Within PBEsol on r2SCAN+rVV10 geometries, a free-standing HfO2 slab (parent phase: tetragonal P42/nmc, orientation: (001), cation layers: 6) (orientation given for a 3.6 × 3.6 × 5.2 Å bulk cell, each surface carrying 2 adsorbed NH3 per 25 Å²) (remark: not checked against measurements; the bare film is only metastable; it may have no barrier to the lower form; only metastable) is found to have an E_ads per NH3 on the clean slab (negative if exothermic) of -0.790 eV.